formula & symmetry & system & theory & remark & result \\
\hline
tetragonal In$_{2}$PSb & I$\bar{4}$2d, tetragonal & - & DFT (r2SCAN) & without LO-TO splitting & highest zone-center phonon frequency 309 cm⁻¹ \\
rhombohedral Cs$_{5}$CuSb$_{2}$ & R$\bar{3}$m, rhombohedral & - & hybrid DFT (HSE06) & - & computed smallest direct gap 1.874 eV \\
cubic Be$_{3}$RuTi$_{4}$ & Im$\bar{3}$m, cubic & - & PET-OMAD-S (machine-learned potential) & - & bulk modulus 144 GPa \\
tetragonal La$_{2}$NiZnC & P4/mmm, tetragonal & - & optB86b-vdW & - & density of states within about 0.4 eV of the Fermi level 0.830 states/eV per atom \\
tetragonal NaMg$_{2}$AlS$_{4}$ & I$\bar{4}$2m, tetragonal & -2.4% biaxial strain in the (100) plane & DFT (PBEsol) & without LO-TO splitting & highest zone-center phonon frequency 452 cm⁻¹ \\
monoclinic BiSbSe$_{2}$Te & P2$_{1}$/m, monoclinic & at 1 GPa & r2SCAN+rVV10 & - & volume 29.2 Å³ per atom \\
Br3F & Cmc21 & at 4 GPa & SCAN+rVV10 & - & volume 22.5 Å³ per atom \\
tetragonal Rh$_{2}$PdAuNi$_{4}$Ge$_{4}$ & I4mm, tetragonal & -0.8% biaxial strain in the (001) plane & DFT (r2SCAN) & - & volume 13.3 Å³ per atom \\